DFT results

We ran r²SCAN on RbK2LuV2O8 (No. 164) and found that its m$_h$* (ab plane) is 6.3 m0 and its hole effective mass along the c axis is 4.1 m0.

We ran r²SCAN on the 99Ru Mössbauer spectrum of Ca2RuPdN (P4/mmm) and found that its isomeric shift of ruthenium referred to Ru metal is -0.06 mm/s, its eQV_zz(Ru) is -1.47 mm/s, its electric field gradient (EFG) V$_{zz}$ at ruthenium nuclei is -19.0 ×10²¹ V/m² and its Ru-site field-gradient asymmetry parameter is 0.00.